First-principles data

We ran r²SCAN on B5 Ba1 F3 O7 (Cmc2₁, No. 36) and found that its √⟨u_a²⟩ of Ba at 298 K is 0.074 Å, its rms vibrational amplitude of Ba in the b direction at 298 K is 0.124 Å, its root mean square atomic displacement (Ba, ∥ c, 298 K) is 0.092 Å, its √⟨u_a²⟩ of B at 298 K is 0.076 Å, its rms vibrational amplitude of B in the b direction at 298 K is 0.133 Å and its root mean square atomic displacement (B, ∥ c, 298 K) is 0.087 Å. When Cu1 La1 Y2 (P4/mmm, No. 123) is calculated with r²SCAN, the plasma frequency is 3.17 eV, the rms band velocity at the Fermi level is 3.14 ×10⁵ m/s, the figure of merit ρ0λ is 16.5 ×10⁻¹⁶ Ω m², the plasma frequency along the direction where it is lowest is 2.55 eV, the largest principal plasma frequency is 3.44 eV and the resistivity–mean free path product along the best axis is 14.6 ×10⁻¹⁶ Ω m². When CrCoPt2 (P4/mmm) is calculated with r²SCAN, the electric field gradient (EFG) Vzz at chromium nuclei is -0.28 ×10²¹ V/m², the absolute value of the nuclear quadrupole coupling constant of chromium is 1.01 MHz and the highest nuclear quadrupole resonance frequency of chromium is 0.504 MHz. We ran r2SCAN with spin–orbit coupling on MnRuAl2 (P4/mmm) and found that its magnetocrystalline anisotropy energy per unit volume is 0.51 MJ/m³ and its E_MAE is 0.17 meV per magnetic atom. When rhombohedral La₄Ti₃O₁₂(0001) on a cubic PbTe(111) substrate is calculated with r2SCAN+rVV10 with HSE06 band edges (remark: this method missed its lab check), the Ec(La₄Ti₃O₁₂) - Ec(PbTe) is 1.81 eV. When Al1 Lu1 Rh1 (Pnma, No. 62) is calculated with r²SCAN, the energy of the lowest-lying plasmon is 15.07 eV and the spectral extent of optical hyperbolicity is 0.00 eV. When FeNiRh4Al2 (P4/mmm) is calculated with r²SCAN, the Fermi-level spin polarization is -35 %. When KIrTeO6 (Imma) is calculated with r²SCAN, the electric field gradient (EFG) Vzz at iridium nuclei is -30.5 ×10²¹ V/m² and the η of the EFG at Ir is 0.24. When Am1 Ca1 Fe1 Na1 O6 (F4̄3m, No. 216) is calculated with r2SCAN+U, the computed SOC-corrected band gap is 0.29 eV. We ran r²SCAN on the 193Ir Mössbauer spectrum of BaNiIrAs2 (I-4m2) and found that its electric quadrupole splitting at the iridium nucleus is -0.03 mm/s. When holes in Ba1 Ge1 Sr1 (Pnma, No. 62) is calculated with HSE06 with spin–orbit coupling, the peak τ-scaled power factor σS²/τ at 900 K under the constraint abs(S) ≥ 100 μV K⁻¹ is 17 ×10¹⁰ W/(m K² s). We ran r²SCAN on Pt1 Si1 Sn2 Sr1 (I4mm, No. 107) and found that its electric field gradient (EFG) Vzz at platinum nuclei is -12.0 ×10²¹ V/m² and its η of the EFG at Pt is 0.00. We ran r²SCAN on Al2 As2 Ga2 O9 (Pbam, No. 55) (at T = 600 K) and found that its lattice component of thermal conductivity (κl) is 3.6 W m-1 K-1, its lattice thermal conductivity κ_pure of isotopically pure material is 3.6 W m-1 K-1, its lattice heat diffusivity is 1.1 mm²/s and its Cv-weighted anharmonic phonon linewidth as % of frequency is 4.6. We ran r²SCAN on PtSiBi (C2/m) and found that its electric field gradient (EFG) Vzz at platinum nuclei is -2.94 ×10²¹ V/m² and its η of the EFG at Pt is 0.28. When Ac1 Te6 Th1 (Amm2, No. 38) is calculated with r2SCAN+rVV10, the luminous transmittance T_lum for a 10 nm thin film is 53 %. When the 193Ir Mössbauer parameters of Au1 Ir1 Y2 (P4/mmm, No. 123) is calculated with r²SCAN, the electric quadrupole splitting at the iridium nucleus is 0.48 mm/s, the electric field gradient (EFG) Vzz at iridium nuclei is 3.11 ×10²¹ V/m² and the η of the EFG at Ir is 0.00. When Pd1 Pt1 Si2 Y1 (P4/nmm, No. 129) is calculated with r²SCAN, the electric field gradient (EFG) Vzz at platinum nuclei is 2.59 ×10²¹ V/m² and the η of the EFG at Pt is 0.00. We ran r2SCAN with spin–orbit coupling on O11 Zr6 (Pmm2, No. 25) (remark: The undoped crystal's own electrons and holes change the coefficient by 10 μV/K or more up to 10¹⁸ per cm³ at 600 K and up to 10¹⁹ at 900 K, and the second set's often at heavier doping and lower temperature too. Those values hang on the gap, and on giving electrons and holes the same relaxation time. r2SCAN usually makes a gap too narrow. HSE06 gives these bands a gap of 1.15 eV) and found that its undoped thermopower at room temperature with ∇T along a is 318 μV/K and its intrinsic Seebeck coefficient along the b axis at room temperature is -526 μV/K. When a zirconium-for-lanthanum substitution (ZrLa) in Cu1 La1 Se2 (P2₁/c, No. 14) is calculated with DD-RSH-CAM (remark: further charges may be stable), the (+1/0) charge transition level above the VBM is 1.45 eV and the (+1/0) charge transition level below the CBM is 0.45 eV. We ran HSE06 with spin–orbit coupling on electrons in BaSc2Si3O10 (P21/m) (remark: The electrons are so heavy that they may hop rather than move in bands, which the calculation assumes) and found that its peak relaxation-time-normalized power factor at room temperature is 8.7 ×10¹⁰ W/(m K² s), its peak relaxation-time-normalized power factor at 600 K is 9.6 ×10¹⁰ W/(m K² s) and its peak relaxation-time-normalized power factor at 900 K is 8.8 ×10¹⁰ W/(m K² s). We ran r2SCAN with spin–orbit coupling on CrRh3Se4 (P-43m) and found that its magnetocrystalline anisotropy energy per unit volume is -0.0077 MJ/m³ and its E_MAE is -0.0084 meV per magnetic atom. We ran r²SCAN on Au1 In5 La6 (Immm, No. 71) and found that its electric field gradient (EFG) Vzz at gold nuclei is 2.52 ×10²¹ V/m², its η of the EFG at Au is 0.27, its absolute value of the nuclear quadrupole coupling constant of gold is 33.3 MHz and its highest nuclear quadrupole resonance frequency of gold is 16.9 MHz. We ran r²SCAN on a nitrogen-for-oxygen substitution (NO) in glassy In₀.₄O₀.₆ (site mean, εF = ε_VBM, chemical potentials taken from the total energies of the N₂ and O₂ molecules) (remark: the same calculation in HSE06 failed its lab check; a learned potential made the glass) and found that its formation energy E^f[X^q] at q = +1 is 4.00 eV, its formation energy E^f[X^q] at q = 0 is 4.85 eV and its formation energy E^f[X^q] at q = -1 is 5.77 eV. When the 197Au Mössbauer parameters of Al3 Au1 Ti2 (P6₃/mmc, No. 194) is calculated with r²SCAN, the electric quadrupole splitting at the gold nucleus is 0.40 mm/s, the electric field gradient (EFG) Vzz at gold nuclei is 3.76 ×10²¹ V/m² and the η of the EFG at Au is 0.00. We ran r²SCAN on Au2 Cu5 Pd2 (C2/m, No. 12) and found that its electric field gradient (EFG) Vzz at gold nuclei is 4.33 ×10²¹ V/m² and its η of the EFG at Au is 0.88. When Al6 Fe1 Ni5 (Cmmm, No. 65) is calculated with r²SCAN, the θCW is 257 K. When CoPa4O10 (I4/m) is calculated with HSE, the largest sphere-integrated Co moment magnitude is 2.77 μB and the largest sphere-integrated Pa moment magnitude is 0.64 μB. When Tl₂OsCl₆ (thallium hexachloroosmate) (C2/m, No. 12) is calculated with r2SCAN+rVV10, the electron effective mass along b is 2.2 mₑ and the effective mass of electrons along the crystallographic c axis is 3.0 mₑ. We ran r²SCAN on Au1 Ca1 Cu1 Si2 (I4̄m2, No. 119) and found that its electric field gradient (EFG) Vzz at gold nuclei is -4.51 ×10²¹ V/m², its η of the EFG at Au is 0.00, its absolute value of the nuclear quadrupole coupling constant of gold is 59.6 MHz and its highest nuclear quadrupole resonance frequency of gold is 29.8 MHz. When Cu1 O6 Y3 (P1̄, No. 2) is calculated with GW (G₀W₀@r2SCAN), the computed minimum direct band gap is 2.58 eV, the QP renormalization factor Z_VBM is 0.74, the CBM quasiparticle weight Z is 0.71, the computed SOC-corrected band gap is 2.47 eV and the computed Eg^dir (with SOC) is 2.57 eV. When Fe2NiPt4Cu (P4mm) is calculated with r2SCAN with spin–orbit coupling, the Cu orbital moment for magnetization along the c axis is -0.001 μB, the Ni orbital magnetic moment (spin quantization axis along [110]) is 0.043 μB and the Cu orbital magnetic moment (spin quantization axis along [110]) is -0.011 μB. We ran r2SCAN with spin–orbit coupling on V6Rh5Ir (C2/m) and found that its magnetocrystalline anisotropy energy per unit volume is 0.20 MJ/m³ and its E_MAE is 0.10 meV per magnetic atom.